{"formula": "orthorhombic S1 Se3 V2", "sg": "Pmm2", "xc": "LDA", "calculated E_gap [eV]": 0.00}